Crystal, Symmetry, System, Theory, "Distance from the Au atom to its nearest neighbour, N (charge -1) [Å]", Displacement of the Au atom from the lattice site (charge -1) [Å], "Distance from the Au atom to its nearest neighbour, N (charge -2) [Å]", Displacement of the Au atom from the lattice site (charge -2) [Å], "Distance from the Au atom to its nearest neighbour, N (charge -3) [Å]", Displacement of the Au atom from the lattice site (charge -3) [Å]
β-silicon nitride, P6_3/m, substitutional gold impurity at the silicon site (Au_Si), DD-RSH-CAM, 2.01, 0.23, 2.05, 0.15, 2.01, 0.58